* amorphous SiO2 surface bearing 4.1 OH groups per nm², reaction Ru(dmbd)(CO)3 → Ru(dmbd)(CO)2* + CO (Ru(dmbd)(CO)3 = tricarbonyl(2,3-dimethylbutadiene)ruthenium) at a full inhibitor layer of bis(dimethylamino)dimethylsilane (bound by SiMe2(NMe2)2 + H* → SiC4H12N* + C2H7N; 2.1 per nm²), lateral cell area 1.45 nm², under 10 Pa of gas: transition-state theory on HSE06-D3(BJ)//r2SCAN+rVV10 (remark: not checked against measurements; one patch of a glass that a learned potential made; the slab has a lower form; with estimated vibrations) base-10 logarithm of the unimolecular rate constant from the adsorbed state in s⁻¹ at 250 °C -11.8
* two-atom system of uncharged Ti and Ag in free space, lowest electronic state found, head-on collision, vs. center-of-mass energy: scalar-relativistic PBE0 (remark: not checked against measurements) r_min at 1000 eV 0.599 Å, r_min at 3000 eV 0.4124 Å
* clean (110) surface of RuAl, surface Ru atom (bonded to H, 6 Al and 4 Ru; level with the adsorbate-free surface's top heavy atom; one of 2 alike) beside reacted B2H6 (split into B2H4 (on Ru) and 2 × H (on Ru)), adsorption density 1.00 nm⁻²: RPBE ΔSCF on r2SCAN+rVV10 geometries (remark: its lab check passed, but had no case like this; its calibration, in a metal, may not carry over; other products may be lower) Ru 3d5/2 core-level binding energy (CLBE, Fermi-level reference, aligned to one measured peak) 278.63 eV
* β-Si3N4, carbon–vacancy complex (C_Si–V_N), charge 0, spin 1/2, on the N site with 3 Si at a mean 1.73 Å, about Cs symmetry, nucleus: Si with 3 N at 1.76 to 1.79 Å, 3.34 Å from the atom with the most spin: HSE06 (remark: the isotropic part lacks core polarization) ²⁹Si isotropic hyperfine coupling constant -19.9 MHz, ²⁹Si dipolar hyperfine coupling T (A∥ = a_iso + 2T) -1.45 MHz
* C54 TiSi2 with Cl substituted on Ti sites at the (113) twin boundary, 0.72 nm² of boundary area per solute atom, cell axes in order of increasing length a, b, c: r²SCAN (remark: not checked against measurements; a lower, rearranged form isn't counted; the fracture surfaces are metastable) Δ(2γ_int) per solute atom in the Rice-Wang model, solute at its most stable site on either fracture surface (negative = embrittling) -4.03 eV, solute-induced change in work of separation, with the solute at its most stable site on either fracture surface -0.90 J m⁻², free surface segregation energy E_seg (bulk TiSi2 substitutional reference, solute in its lowest-energy site on either fracture surface, exothermic negative) -7.11 eV
* amorphous indium zinc oxide with an atomic In:Zn ratio of 2:1, O atom (bonded to 3 In and 1 Zn; to 2 In and 1 Zn without the defect; 3.61 Å from the defect) at interstitial H (charge -1; as a hydroxyl; nearest metals In at 2.5 Å, Zn at 2.6 Å, In at 2.7 Å, In at 2.9 Å and In at 2.9 Å): LAK on r2SCAN geometries (remark: such values missed their lab check; a learned potential made the glass; it may ionize in a larger cell; metals trap two of the electrons, and in HSE06 such forms are almost never as stable as charge +1; includes a lasting rearrangement of the glass) NQCC C_Q for ¹⁷O -2.43 MHz
* individual molybdenum adatom on a two-monolayer pseudomorphic platinum film on Ru(0001): RPBE (remark: the same calculation in r2SCAN+rVV10 missed its lab check on metal adatoms; the adatom is metastable, as it's lower once it enters or rearranges the surface; functionals disagree on its spin; the added element's arrangement is assumed) adsorption energy relative to the free atom (negative = bound) -3.742 eV
* isolated Ir adatom on Ti(0001) under 1.5% biaxial compressive strain: transition-state theory on PBEsol (remark: not checked against measurements; the program warned about an electronic state) site-to-site jump frequency per path along the easiest direction at 25 °C 3.8e+06 s⁻¹, site-to-site jump frequency per path along the easiest direction at 100 °C 5.5e+07 s⁻¹, site-to-site jump frequency per path along the easiest direction at 250 °C 1.1e+09 s⁻¹, site-to-site jump frequency per path along the easiest direction at 400 °C 6.1e+09 s⁻¹
* gaseous tris(dimethylamido)antimony (Sb(NMe2)3), C atom (bonded to 3 H and N; one of 6 alike), isolated molecule: HSE06 ΔSCF on r2SCAN+rVV10 geometries (remark: its lab check passed, but lacked some of these elements) vacuum-referenced C 1s core-level binding energy calibrated against one experimental peak 290.89 eV, ΔE_B(C 1s) relative to C bound to 4 H in CH4(g) 0.05 eV
* Cu (110) surface, no adsorbates, 0.72 nm² supercell: RPBE//r2SCAN+rVV10 electron work function 4.30 eV
* clean monoclinic HfO2(-111) slab, surface O atom (bonded to 3 Hf, and to Zr of the adsorbate; 0.4 Å below the adsorbate-free surface's top heavy atom) beside intact adsorbed ZrCl4, adsorption density 0.76 nm⁻²: r2SCAN+rVV10 (remark: partly dissociated, with a bond stretched by over 18%) shortest O-Hf bond distance 2.11 Å, largest bond length d(O–Hf) 2.55 Å, surface–adsorbate O–Zr bond length 2.11 Å
* hexagonal La2O3, tungsten interstitial defect (W_i): DD-RSH-CAM d_NN(W–O) at q = +6 1.91 Å, d_NN(W–O) at q = +4 2.07 Å, d_NN(W–O) at q = +2 2.20 Å, d_NN(W–O) at q = +1 2.23 Å, d_NN(W–O) at q = 0 2.26 Å